Calculated properties

According to DFT (r2SCAN), Ag2AcLaSe4 (P2/m) has a m$_{e}$* of 0.21 m0.